compound, space group, theory, result
K3YPu2O9, P-3m1, r2SCAN, NN Pu–O separation 2.01 Å; NN Y–O separation 2.25 Å; NN K–O separation 3.00 Å
Co₂NiSi₂ (cobalt nickel silicide), P4/mbm, r2SCAN, NN Co–Si separation 2.26 Å; NN Ni–Si separation 2.45 Å
La2PtN2, I4/mmm, r2SCAN, NN Pt–N separation 2.10 Å; NN La–N separation 2.37 Å
LaPdGe (lanthanum palladium germanide), P-6m2, r2SCAN, NN Pd–Ge separation 2.58 Å; NN La–Pd separation 3.25 Å
Cs₂KNp₂S₇ (cesium potassium neptunium sulfide), I4/mmm, r²SCAN+rVV10, NN Np–S separation 2.45 Å; NN Cs–S separation 3.56 Å; NN K–S separation 3.59 Å
YSc₂AgN (yttrium scandium silver nitride), P4/mmm, r2SCAN, NN Sc–N separation 2.21 Å; NN Y–N separation 2.42 Å; NN Y–Ag separation 3.12 Å
ZrTaAl₄ intermetallic, F-43m, r2SCAN, dNN(Al–Al) 2.59 Å; NN Ta–Al separation 3.04 Å; NN Zr–Al separation 3.05 Å
Na₅CoF₈ (sodium cobalt fluoride), Cmmm, r²SCAN+U, NN Co–F separation 1.90 Å; NN Na–F separation 2.19 Å
Y4Sc3Pd2, C2/m, r2SCAN, NN Sc–Pd separation 2.74 Å; NN Y–Pd separation 2.88 Å; NN Y–Sc separation 3.45 Å
DyErAg₂Te₄ (dysprosium erbium silver telluride), Cmm2, r²SCAN+rVV10, NN Ag–Te separation 2.87 Å; NN Er–Te separation 2.99 Å; NN Dy–Te separation 3.02 Å
Pd₈Cu₂Sb (palladium copper antimonide), C2/m, r2SCAN, NN Pd–Cu separation 2.58 Å; NN Pd–Sb separation 2.68 Å
LiAc₂TaS₆ (lithium actinium tantalum sulfide), R-3, r2SCAN, NN Ta–S separation 2.43 Å; NN Li–S separation 2.52 Å; NN Ac–S separation 2.96 Å
Ca4AgSn3, P4/mmm, r2SCAN, NN Ca–Ag separation 3.26 Å; NN Ca–Sn separation 3.26 Å
Nb₂NiZn₃ intermetallic, P6₃/mmc, r2SCAN, NN Ni–Zn separation 2.46 Å; NN Nb–Zn separation 2.87 Å
Zr3Te, P42/n, r2SCAN, NN Zr–Te separation 2.86 Å
NbI₂Br₂Cl, P-1, r²SCAN+rVV10, NN Nb–Cl separation 2.33 Å; NN Nb–Br separation 2.44 Å; NN Nb–I separation 2.65 Å
MgAg₂AsSe₄, I-4, r²SCAN+rVV10, NN As–Se separation 2.48 Å; NN Mg–Se separation 2.57 Å; NN Ag–Se separation 2.62 Å
HfRuPtGa intermetallic, I-4m2, r2SCAN, NN Hf–Pt separation 2.75 Å; NN Hf–Ru separation 2.75 Å; NN Ru–Ga separation 2.75 Å
KBaVS₄ (potassium barium vanadium sulfide), P2₁/m, r²SCAN+rVV10, NN V–S separation 2.13 Å; NN Ba–S separation 3.12 Å; NN K–S separation 3.25 Å
Zn2V3O8, P63mc, r²SCAN+U, NN V–O separation 1.87 Å; NN Zn–O separation 1.94 Å
MgZnIn₂F₆ (magnesium zinc indium fluoride), Fm-3m, r2SCAN, NN Mg–F separation 2.03 Å; NN Zn–F separation 2.07 Å; NN In–F separation 2.89 Å
Hf₂VAl₃ intermetallic, R-3m, r2SCAN, dNN(Al–Al) 2.64 Å; NN V–Al separation 2.64 Å; NN Hf–Al separation 3.07 Å
CsPdGaF₆ (cesium palladium gallium fluoride), P312, r2SCAN, NN Ga–F separation 1.90 Å; NN Pd–F separation 2.19 Å; NN Cs–F separation 2.98 Å
Ca2LaMg2, Cmcm, r2SCAN, NN Ca–Mg separation 3.36 Å; NN La–Mg separation 3.43 Å